DFT results

1. YFeF₆ (space group No. 12): HSE06 hybrid DFT calculated least direct gap 5.33 eV
2. GdDyCu₂O₂S₂ (space group No. 99): r2SCAN meta-GGA (remark: 4f levels left out) calculated least direct gap 1.95 eV
3. Cs₃CoF₅ (space group No. 140): HSE06 hybrid DFT calculated least direct gap 5.33 eV
4. Ba2ZnSnSe5 (space group Cmc21): HSE06 hybrid DFT calculated least direct gap 0.70 eV, calculated band gap with spin-orbit coupling 0.64 eV, calculated least direct gap with spin-orbit coupling 0.64 eV